Calculations on an O vacancy with added N near the interface of amorphous SiO2 on amorphous InGaZnO4 (model 2) (1.7 Å into the amorphous SiO2 from interface 1) with DFT-r2SCAN (remark: one site in one model; the same calculation in HSE06 missed its lab check) yield a transition level above valence band of amorphous InGaZnO4 (+2/+1) of 0.15 eV and a transition level above valence band of amorphous InGaZnO4 (+1/0) of 0.44 eV.

With DFT-HSE06, we obtain for oxygen vacancy with 2 incorporated hydrogen atoms near the interface of amorphous Al2O3 on amorphous InGaZnO4 (0.4 Å deep in a-Al2O3, measured from interface 2) (remark: one site in one model; one charge is only metastable; this method missed its lab check) a transition level above valence band of amorphous InGaZnO4 (+2/+1) of 5.34 eV and a transition level above valence band of amorphous InGaZnO4 (+2/0) of 3.71 eV.